low-density amorphous InGaZnO4 (5.53 g/cm³), O atom (bonded to 1 In, 1 Ga and 1 Zn at 1.91 to 2.06 Å), defect-free quenched configuration #1 | r2SCAN with semicore states (remark: such values missed their lab check; a learned potential made the glass) | electric quadrupole coupling constant C_Q of the O-17 nucleus 3.29 MHz